* NiAs-type STi: r2SCAN meta-GGA minimum optical phonon frequency ω$_{min}$ at the Γ point (imaginary modes negative) 244.8 cm-1
* ReRu$_{2}$Sb (space group I4/mmm): DFT (PBEsol) minimum optical phonon frequency ω$_{min}$ at the Γ point (imaginary modes negative) 54.15 cm-1
* Cd$_{6}$HgTe$_{7}$ (space group R3m): Stillinger-Weber (force field) minimum optical phonon frequency ω$_{min}$ at the Γ point (imaginary modes negative) 20.46 cm-1
* Cr$_{5}$Ni (space group Cmmm): MEAM (force field) minimum optical phonon frequency ω$_{min}$ at the Γ point (imaginary modes negative) 137.9 cm-1
* BeCdO$_{4}$Si (space group I-4): DFT (PBEsol) minimum optical phonon frequency ω$_{min}$ at the Γ point (imaginary modes negative) 113.9 cm-1, mean clamped-ion dielectric constant 3.313, orientationally averaged refractive index in the long-wavelength limit 1.820, birefringence Δn (n$_{e}$ − n$_{o}$) -0.038
* Pt$_{3}$V$_{2}$ (space group Cmcm): PET-OMat-S (machine-learned potential) minimum optical phonon frequency ω$_{min}$ at the Γ point (imaginary modes negative) 84.34 cm-1
* Sc2MnCuC (space group P4/mmm): DFT-LDA (remark: not the ground state; doubtful) minimum optical phonon frequency ω$_{min}$ at the Γ point (imaginary modes negative) 96.79 cm-1
* HgPbSe$_{4}$Sn$_{2}$ (space group Cmmm): PET-MAD-S 1.6 (machine-learned potential) minimum optical phonon frequency ω$_{min}$ at the Γ point (imaginary modes negative) -63.18 cm-1
* CaPbTe$_{2}$ (space group P4/mmm): DFT (PBEsol) minimum optical phonon frequency ω$_{min}$ at the Γ point (imaginary modes negative) 31.81 cm-1, onset of the high-absorption region (α ≥ 10/μm) 1.400 eV, optical reflectivity at a wavelength of 589 nm 61.89 %, index of refraction at 589 nm 4.274, imaginary refractive index (589 nm) 4.129, index of refraction at 193 nm 1.087
* Ag2AuSn (space group P4/mmm): MACE-MPA-0 (machine-learned potential) minimum optical phonon frequency ω$_{min}$ at the Γ point (imaginary modes negative) 49.26 cm-1
* Ca$_{5}$CrSe$_{6}$ (space group C2/m): MACE-MPA-0 (machine-learned potential) minimum optical phonon frequency ω$_{min}$ at the Γ point (imaginary modes negative) 68.69 cm-1
* Hg2Zn5S5Se2 (space group R3m): PET-OMat-S (machine-learned potential) minimum optical phonon frequency ω$_{min}$ at the Γ point (imaginary modes negative) 21.77 cm-1
* Be$_{4}$CdTe$_{5}$ (space group I-4m2): DFT (PBEsol) minimum optical phonon frequency ω$_{min}$ at the Γ point (imaginary modes negative) 38.64 cm-1, onset of the high-absorption region (α ≥ 10/μm) 2.715 eV, optical reflectivity at a wavelength of 589 nm 28.22 %, index of refraction at 589 nm 3.266, imaginary refractive index (589 nm) 0.015, index of refraction at 193 nm 1.214
* C16H6N4O4 (space group P21), at 3 GPa: HSE06+D3(BJ) (remark: doubtful: the cell isn't fully relaxed) minimum optical phonon frequency ω$_{min}$ at the Γ point (imaginary modes negative) 37.26 cm-1
* AgHg$_{2}$Mg$_{4}$Rh (space group R-3m): SevenNet-0 (machine-learned potential) minimum optical phonon frequency ω$_{min}$ at the Γ point (imaginary modes negative) 36.24 cm-1
* ordered Si$_{0.5}$Sn$_{0.5}$ (space group P6$_{3}$mc), +3% biaxial strain in the (0001) plane: WC minimum optical phonon frequency ω$_{min}$ at the Γ point (imaginary modes negative) 45.87 cm-1
* Au$_{2}$GeO$_{4}$Sr (space group I222): SevenNet-l3i5 (machine-learned potential) minimum optical phonon frequency ω$_{min}$ at the Γ point (imaginary modes negative) 15.63 cm-1
* CoLiRbSe$_{2}$ (space group I-4m2): SevenNet-0 (machine-learned potential) (remark: not the ground state) minimum optical phonon frequency ω$_{min}$ at the Γ point (imaginary modes negative) 51.27 cm-1
* Hf$_{3}$N$_{6}$NbZr$_{2}$ (space group P3m1): PET-OMAD-S (machine-learned potential) minimum optical phonon frequency ω$_{min}$ at the Γ point (imaginary modes negative) 63.44 cm-1
* C$_{2}$RuSc (space group P4/nmm): PET-OMat-S (machine-learned potential) minimum optical phonon frequency ω$_{min}$ at the Γ point (imaginary modes negative) 89.29 cm-1
* Ti2NbCo6Ni3 (space group R3m): SevenNet-l3i5 (machine-learned potential) minimum optical phonon frequency ω$_{min}$ at the Γ point (imaginary modes negative) 68.24 cm-1
* AgCuInPd (space group Pmm2): SevenNet-0 (machine-learned potential) minimum optical phonon frequency ω$_{min}$ at the Γ point (imaginary modes negative) 53.38 cm-1
* MgNa$_{2}$SnTe$_{4}$ (space group I-4): r2SCAN meta-GGA (remark: doubtful: it relaxed to a cell whose proportions differ from the given one's by over 8%) minimum optical phonon frequency ω$_{min}$ at the Γ point (imaginary modes negative) 34.43 cm-1, mean clamped-ion dielectric constant 5.320, orientationally averaged refractive index in the long-wavelength limit 2.306
* V2Mn3CoSi2 (space group R3m): MACE-MPA-0 (machine-learned potential) minimum optical phonon frequency ω$_{min}$ at the Γ point (imaginary modes negative) 158.7 cm-1
* AlB$_{4}$N$_{5}$ (space group I-4): GFN1-xTB (tight binding) minimum optical phonon frequency ω$_{min}$ at the Γ point (imaginary modes negative) 383.3 cm-1
* BaLa2SnO6 (space group P4/mmm): SevenNet-0 (machine-learned potential) minimum optical phonon frequency ω$_{min}$ at the Γ point (imaginary modes negative) -197.9 cm-1
* Ti3NbFe2 (space group P4/mmm): HSE06 hybrid DFT minimum optical phonon frequency ω$_{min}$ at the Γ point (imaginary modes negative) 132.4 cm-1
* AlIn$_{6}$Sb$_{7}$ (space group R3): DFT-LDA minimum optical phonon frequency ω$_{min}$ at the Γ point (imaginary modes negative) 46.21 cm-1
* Al$_{6}$Co$_{5}$Ir (space group Cmmm): SevenNet-l3i5 (machine-learned potential) minimum optical phonon frequency ω$_{min}$ at the Γ point (imaginary modes negative) 115.3 cm-1
* PbSnSTe (space group I-4m2): PET-OMat-S (machine-learned potential) minimum optical phonon frequency ω$_{min}$ at the Γ point (imaginary modes negative) -107.8 cm-1
* Sr4Si3O10 (space group I4/mmm): SevenNet-0 (machine-learned potential) minimum optical phonon frequency ω$_{min}$ at the Γ point (imaginary modes negative) 92.74 cm-1
* rhombohedral S (space group R-3), at 1 GPa: rev-vdW-DF2 minimum optical phonon frequency ω$_{min}$ at the Γ point (imaginary modes negative) 111.7 cm-1